LiBaTlSb2 in I-4m2 by DFT (PBEsol) → B0 35 GPa
Hf2Zr2C in P-3m1 by DFT (PBEsol) → lowest Γ-point phonon frequency excluding acoustic modes (imaginary reported as negative) 53.53 cm-1, phonon-limited in-plane resistivity ρab at 300 K 41.79 μΩ-cm, e-ph resistivity at 300 K (I ∥ c) 88.49 μΩ-cm, electron-phonon interaction constant lambda 0.531, electronic mean free path ℓ at 300 K 3.923 nm